First-principles data

With HSE06, we obtain for Al2Pd5U in I4/mmm, #139 a magnetization M of 0.3 Bohr magnetons per atom.
Calculations on Al2NiFe4 in R-3m, #166 (at 2 GPa) with PBEsol yield a magnetization M of 1.1 Bohr magnetons per atom.
Calculations on TaMnPd6 in P4/mmm with LDA yield a magnetization M of 0.6 Bohr magnetons per atom.
Calculations on IrMn2Al3 in P4/mmm with PBEsol yield a magnetization M of 0.6 Bohr magnetons per atom.
Calculations on USb2 in P4/nmm, #129 with r²SCAN yield a magnetization M of 0.0 Bohr magnetons per atom.
Calculations on Ag2Au6Mn in C2/m, #12 ((100) biaxial strain, ε = +1.2%) with MGGAC yield a magnetization M of 0.5 Bohr magnetons per atom.
Calculations on URh2Ga2 in Fmmm with HSE06 yield a magnetization M of 0.0 Bohr magnetons per atom.
With M06-SX, we obtain for Sn3V2Se10 in P-3m1, #164 (at 8 GPa) a magnetization M of 0.1 Bohr magnetons per atom.